DFT results

- BaLaCu₂Ge₂ in No. 164: LDA volume 22.5 A^3/atom
- Rb₂GeClBr₃ in No. 71: PBEsol softest optical mode frequency at q = 0 (negative if unstable) -39.29 cm⁻¹
- zinc-blende magnesium selenide, under biaxial strain of -1.5% in the (001) plane: r²SCAN volume 26.0 A^3/atom
- Na₂LaBiSe₂S₂ in No. 10: LDA (remark: doubtful: it includes the strain energy of another functional's geometry) enthalpy of formation -1.27 eV per atom
- ordered GeS₀.₅Se₁.₅ in No. 5: PBEsol0 calculated E_g 3.38 eV
- CaZrPbO₅ in No. 2, ε_[100] = -1.2%, uniaxial: HSE06 calculated E_g 3.03 eV
- NiAs-type SnCu: r²SCAN electronic density of states near the Fermi level (within about 0.2 eV) 0.298 states/eV per atom, Fermi velocity averaged over the Fermi surface 11.73 10⁵ m/s, Drude plasma energy ħω_p averaged over directions 8.306 eV, Drude ħω_p (ab-plane component) 8.609 eV, c-axis unscreened plasma energy 7.665 eV, orientationally averaged ρλ figure of merit 9.077 10⁻¹⁶ Ω m²
- Ti₂Sn in No. 194: LDA enthalpy of formation -0.42 eV per atom
- NaInSnO₄ in No. 82, at the lattice parameters of NaInGeO₄: PBEsol (remark: without LO-TO splitting) highest Γ-point phonon frequency 713 cm⁻¹
- Ti₂Co in No. 140: PBEsol electronic density of states near the Fermi level (within about 0.2 eV) 1.363 states/eV per atom
- CaYIr₄ in No. 216, under biaxial strain of +1% in the (001) plane: PBEsol volume 17.7 A^3/atom
- ZnCdSn₂P₃As in No. 1, under biaxial strain of +2% in the (001) plane: r²SCAN strain-induced change in total energy 5.499 meV per atom, mean in-plane normal stress in the tension-positive convention 1.743 GPa
- Bi3AlSe6 in R3m: r2SCAN+D3(BJ) enthalpy of formation -0.51 eV per atom
- LiCdPSe4 in I-4: PET-OMat-S (machine-learned potential) polycrystalline shear modulus in the Voigt-Reuss-Hill approximation 4.57 GPa, modulus of elasticity (Hill average) 12.77 GPa, second-order elastic constant C11 29.25 GPa, second-order elastic constant C12 12.88 GPa, second-order elastic constant C13 18.34 GPa, second-order elastic constant C33 26.30 GPa
- ScCuOS in P4/nmm, at 5 GPa: r²SCAN total (electronic + ionic) dielectric constant 28.5
- TaVN in No. 164: PBEsol volume 11.8 A^3/atom
- Ba₂LuVO₆ in No. 225: PBEsol polycrystalline shear modulus in the Voigt-Reuss-Hill approximation 89.46 GPa, modulus of elasticity (Hill average) 225.4 GPa, second-order elastic constant C11 294.7 GPa, second-order elastic constant C12 87.40 GPa, second-order elastic constant C44 81.08 GPa
- Mn₂SiMoC₄ in No. 156: PBEsol+DMFT highest long-lived on-site d-electron moment in the paramagnetic (PM) phase 2.055 μB, largest instantaneous d-shell magnetic moment 2.657 μB
- CuPt-ordered Ga₀.₅Al₀.₅As in No. 160, under biaxial strain of +0.75% in the (0001) plane: GW (G₀W₀@HSE06) calculated lowest direct band-gap energy E_dir 1.939 eV
- A-lanthana, +2% [1-100] uniaxial strain, lateral dimensions fixed: HSE06+BSE (remark: doubtful) binding energy of the first direct exciton 0.505 eV, BSE refractive index at 589 nm 2.206 [experiment: unstrained La2O3 (P-3m1): refractive index = 2.03 (at 589 nm, only one index listed)]
- Mg5SSe4 in R3m: PBEsol second-order elastic constant C13 33.73 GPa, second-order elastic constant C33 80.89 GPa, second-order elastic constant C44 13.23 GPa, Hill-averaged Poisson ratio 0.357, longitudinal wave velocity of the polycrystalline aggregate 4.774 km/s, polycrystalline transverse sound velocity 2.249 km/s
- IrIn₆ in No. 123, biaxially strained by -3% in the (001) plane, cell otherwise fixed: r²SCAN (remark: without LO-TO splitting) highest Γ-point phonon frequency 179 cm⁻¹
- KInH₂ in No. 63: PBEsol0 volume 21.0 A^3/atom
- Hf₂Pd₃Ag in No. 99: HSE06 softest optical mode frequency at q = 0 (negative if unstable) 76.92 cm⁻¹
- Li₂AcBS₄ in No. 121: PET-OMat-S+D3(BJ) (machine-learned potential) B_0 71 GPa
- Ti₃RuCN in No. 44: PBEsol longitudinal wave velocity of the polycrystalline aggregate 7.197 km/s, polycrystalline transverse sound velocity 3.993 km/s, Debye temperature from elastic constants 574.8 K
- LaPtBiO₆ in No. 149: PBEsol conduction-band effective mass 0.95 mₑ
- La₃Al in No. 221: PBEsol volume 29.2 A^3/atom
- ordered Cs₀.₂K₀.₈H in No. 12, under biaxial strain of -0.5% in the (001) plane: r²SCAN a 13.56 angstrom, length of lattice vector b 4.070 angstrom, unit-cell edge length c 10.14 angstrom, ρ 2.002 g/cc, mean nearest-neighbour distance 2.793 angstrom, shortest Cs nearest-neighbour distance 3.048 angstrom
- Hf₂TiSe₄Te₂ in No. 12: vdW-DF3-opt2 enthalpy of formation -1.09 eV per atom
- Pb2Ge3C in Cm, at 2 GPa: r²SCAN (remark: without LO-TO splitting) highest Γ-point phonon frequency 621 cm⁻¹
- La₃RuZn₂ in No. 123, under biaxial strain of -2.4% in the (001) plane: r²SCAN electronic density of states near the Fermi level (within about 0.2 eV) 0.922 states/eV per atom, strain-induced change in total energy 6.281 meV per atom, mean in-plane normal stress in the tension-positive convention -1.681 GPa